Calculated properties

Crystal; Case; Theory; Remark; Core-level C 1s binding-energy shift (relative to C bonded to 3 C in gaseous benzaldehyde) [eV]
amorphous SiO2 (OSiMe3: 2.1 nm⁻², OH: 2.1 nm⁻²); "C atom (in C7H6O; bonded to 3 C) of reacted benzaldehyde (turned into C8H9O (with CH3 from the slab, on Si)), θ = 0.69 nm⁻²"; HSE06 ΔSCF on r²SCAN+rVV10 geometries; "not checked against measurements; one small patch, and a learned potential made the glass; the surface is metastable, as it has a lower form; other products may be lower"; -1.40